Task: estimate the MACE-MPA-0 (machine-learned potential) result for Cu2CoSiSe4 (Pmn21) (remark: not the ground state).
Answer: atomic volume 21.2 Å3/atom

Q: What does hybrid DFT (HSE06) give for Cu2AlGaSSe3 (P1)?
A: The calculated lowest direct bandgap is 1.988 eV.

Task: estimate the hybrid DFT (HSE06) result for TlFeCl6 (R-3) (spins parallel).
Answer: highest spin moment of any atom 4.073 μ_B

Q: What does DFT (r2SCAN) give for Ti4FeNi3 (P4/mmm)?
A: The atomic volume is 13.2 Å3/atom.